Computed values

1. RbHgBiBr₆ [P312]: LAK electron effective mass 0.77 m_e
2. SrPb₂O₂Cl₂ [C2/m]: vdW-DF-cx electron effective mass 0.58 m_e
3. Ga₂In₂AlN₅ [R-3m]: r2SCAN electron effective mass 0.27 m_e
4. SnSi₅C₆ [P3m1]: mTASK electron effective mass 0.46 m_e
5. KTlHfF₆ [P312]: vdW-DF3-opt2 electron effective mass 1.21 m_e
6. SrBeAsH [P3m1]: r2SCAN electron effective mass 0.56 m_e
7. Cd₆S₅Se [P31m]: r²SCAN+D3(BJ) electron effective mass 0.15 m_e
8. Li₃YP₂ [P-3m1]: mBEEF electron effective mass 0.34 m_e